Calculated properties

Mo3S2Se4, neutral vacancy on the Se sublattice (site 1 of 4) in a sheet, 27-atom supercell
functional: DFT-r2SCAN
calculated largest eigenvalue gap in the neighborhood of the Fermi level: 1.019 eV
calculated energy gap between occupied and unoccupied states: 1.019 eV

Al3As2Sb (P1), Sn substituting for Al (site 4 of 6), 1 in 12
functional: DFT-HSE06
remark: doubtful: it includes the strain energy of another functional's geometry
ΔE_sub: 1.77 eV

ordered Si0.5Sn0.5 (Pmm2), neutral vacancy on the Si sublattice (site 6 of 6), 24-atom supercell
functional: DFT-r2SCAN
average outward displacement of the defect's nearest neighbors: -0.006 Å
maximum displacement of a host atom from its unrelaxed position: 0.136 Å

K4RbCsBr6 (C2/m)
functional: DFT-PBEsol
mean atomic volume: 37.6 Å^3/atom

AlIn4AsSb4(100) surface (Imm2), d_slab = 9.0 Å
functional: DFT-r2SCAN
ionization energy: 4.85 eV

InGa2AsSb2 (Cm), (010) surface, 6.5 Å film
functional: DFT-r2SCAN
γ_surf: 0.55 J/m^2

ZnNi3Ta2(10-10) surface (P63/mmc), d_slab = 12.6 Å
functional: HSEsol
work function: 4.43 eV

Zn2Cd3SeTe4(010) surface (Imm2), d_slab = 8.8 Å
functional: DFT-HSE06
average nearest-neighbor distance: 2.652 Å
vertical distance between the film's topmost and bottommost nuclei: 7.496 Å
shortest interatomic contact: 2.497 Å

Al2CeGe2 (P-3m1)
functional: MACE-MPA-0 (machine-learned potential)
mean atomic volume: 21.8 Å^3/atom

Bi2SnAu2(010) surface (P21/m), d_slab = 6.5 Å
functional: DFT-PBEsol
remark: doubtful
DOS within ~0.2 eV of E_F: 0.304 states/eV per atom

Ag2Al2SSe3 (C2), (100) surface, 16.3 Å film
functional: MACE-MPA-0 (machine-learned potential)
γ_surf: 0.62 J/m^2

MnMgP(100) surface (P4/nmm), d_slab = 3.7 Å
functional: DFT-HSE06
remark: doubtful: it includes the strain energy of another functional's geometry
γ_surf: 0.71 J/m^2

RhIn3Na4Se8 (R-3m)
functional: rev-vdW-DF2
remark: doubtful: it includes the strain energy of another functional's geometry
ΔE_mix vs. R-3m NaRhSe2 and R-3m NaInSe2: 9.089 meV atom⁻¹

Ru3Cr(001) surface (Pmmn), d_slab = 4.6 Å
functional: DFT-r2SCAN
work function: 4.84 eV

Pt5Fe (P-62m)
functional: r2SCAN+rVV10
formation energy per atom: -0.14 eV per atom

Au2YSi2 (I4/mmm)
functional: AM05
DOS within ~0.4 eV of E_F: 0.253 states/eV per atom